Calculated properties

Within DFT-PBEsol, the (100) face of IrCo in #62 (9.1-Å-thick slab) is found to have a DOS within ~0.2 eV of E_F of 1.567 states/eV per atom, a spin polarization around the Fermi energy of -23.23 % and a maximum spin magnetic moment on a single atom of 1.454 μ_B. Within BEEF-vdW, a neutral Co-on-Ta antisite in Ti2Ta2Co in I4/mmm (25-atom cell) (remark: doubtful) is found to have a net μ_spin per cell of 1.693 μ_B. MgZnSi2As4 in #40 was studied in SevenNet-0 (machine-learned potential), where its Voigt–Reuss–Hill shear modulus equals 13.55 GPa, its VRH Young's modulus equals 37.43 GPa, its ω_max(Γ) of the simulation cell equals 377.6 cm-1, its Poisson's ratio (Hill) equals 0.382, its polycrystalline longitudinal elastic wave velocity v_l equals 4.259 km/s and its speed of sound (shear waves, polycrystal) equals 1.863 km/s. Within DFT-HSE06, a neutral Al-on-Ti antisite in Ti2AlC in R-3m (28-atom cell) is found to have a DOS within ~0.4 eV of E_F of 0.281 states/eV per atom. Within DFT-r2SCAN, the (10-10) face of HfTaN2 in #164 (5.2-Å-thick slab) is found to have a ⟨d_NN⟩ of 2.139 Å, a vertical distance between the film's topmost and bottommost nuclei of 3.784 Å and a smallest interatomic separation of 2.080 Å. Zn2Ga2N2SO in #6 was studied in DFT-PBEsol (remark: doubtful: the gap is so narrow that the bands may be inverted), where its direction-averaged hole mass m_h (harmonic mean) equals 0.306 m₀. Within r²SCAN+SOC, a neutral Ta vacancy (V_Ta) in PdTa2Te6 in #12 (relative to the pure elements, supercell of 27 atoms) (remark: doubtful: it includes the strain energy of another functional's geometry) is found to have an E_form of 3.0 eV. A S atom occupying a Cl lattice site (S_Cl) in a sheet of TlOCl (sublattice concentration 1/8) was studied in DFT-HSE06 (remark: doubtful), where its electron affinity (EA) equals 6.3 eV. Within r²SCAN+D3(BJ), a C atom occupying an O lattice site (C_O) in Ti6O in #163 (sublattice concentration 1/6) is found to have an energy of substitution of 4.3 eV. A Bi atom occupying a Sn lattice site (Bi_Sn) (site 3 of 3) in ScFe6Sn6 in #191 (sublattice concentration 1/18) was studied in DFT-PBEsol, where its DOS within ~0.4 eV of E_F equals 0.853 states/eV per atom, its spin polarization around the Fermi energy equals -32.96 %, its net μ_spin per cell equals 35.26 μ_B and its maximum spin magnetic moment on a single atom equals 2.148 μ_B. A neutral Ir vacancy (V_Ir) (site 2 of 3) in Sr2Ir5Ge4 in #69 (33-atom simulation cell) was studied in DFT (LDA), where its DOS within ~0.4 eV of E_F equals 0.405 states/eV per atom. The (101) face of Hf2Au2In in #136 (10.2-Å-thick slab) was studied in HISS, where its work function φ equals 3.9 eV.